Computed values

compound; space group; case; functional; result
orthorhombic MoNbSi2; No. 44; -; AM05; "near-Fermi-level density of states (DOS, window half-width ≈ 0.2 eV) 0.586 states/eV per atom; average band velocity magnitude at E_F 3.250 10⁵ m/s"
Zr2Sb2S; I4/mmm; -; rSCAN; near-Fermi-level density of states (DOS, window half-width ≈ 0.2 eV) 0.238 states/eV per atom
cubic Nb2TaTi; No. 216; -; DFT (r2SCAN); "near-Fermi-level density of states (DOS, window half-width ≈ 0.2 eV) 1.729 states/eV per atom; average band velocity magnitude at E_F 4.210 10⁵ m/s; isotropically averaged Drude plasma energy 7.557 eV; bulk resistivity × MFP, directional mean 4.297 10⁻¹⁶ Ω m²"
cubic LiPPd; No. 216; lattice parameters set to CuPdP values; HSE12s; "near-Fermi-level density of states (DOS, window half-width ≈ 0.2 eV) 0.430 states/eV per atom; average band velocity magnitude at E_F 8.737 10⁵ m/s"
trigonal V2W; No. 164; -; DFT (LDA); "near-Fermi-level density of states (DOS, window half-width ≈ 0.2 eV) 1.176 states/eV per atom; average band velocity magnitude at E_F 3.522 10⁵ m/s"
Ti5Cu; Cmmm; -; DFT (r2SCAN); near-Fermi-level density of states (DOS, window half-width ≈ 0.2 eV) 1.366 states/eV per atom
orthorhombic AsAuBP; No. 25; -; DFT (LDA); "near-Fermi-level density of states (DOS, window half-width ≈ 0.2 eV) 0.199 states/eV per atom; average band velocity magnitude at E_F 7.299 10⁵ m/s"
trigonal Hf2Te6Ti; No. 164; -; vdW-DF-cx; near-Fermi-level density of states (DOS, window half-width ≈ 0.2 eV) 0.402 states/eV per atom
HfCuNi3Zn; R3m; -; DFT (LDA); near-Fermi-level density of states (DOS, window half-width ≈ 0.2 eV) 0.614 states/eV per atom
rhombohedral AsLa2Se; No. 166; -; DFT (r2SCAN); "near-Fermi-level density of states (DOS, window half-width ≈ 0.2 eV) 0.398 states/eV per atom; average band velocity magnitude at E_F 6.317 10⁵ m/s; isotropically averaged Drude plasma energy 4.246 eV; in-plane Drude plasma frequency 4.272 eV; free-carrier plasma energy in the c direction 4.193 eV; bulk resistivity × MFP, directional mean 19.53 10⁻¹⁶ Ω m²"
tetragonal GaTa2; No. 139; -; hybrid DFT (HSE06); "near-Fermi-level density of states (DOS, window half-width ≈ 0.2 eV) 0.675 states/eV per atom; average band velocity magnitude at E_F 3.680 10⁵ m/s"
tetragonal NbRu2; No. 139; -; DFT (r2SCAN); "near-Fermi-level density of states (DOS, window half-width ≈ 0.2 eV) 0.763 states/eV per atom; average band velocity magnitude at E_F 4.538 10⁵ m/s; isotropically averaged Drude plasma energy 5.944 eV; in-plane Drude plasma frequency 6.780 eV; free-carrier plasma energy in the c direction 3.748 eV; bulk resistivity × MFP, directional mean 8.659 10⁻¹⁶ Ω m²"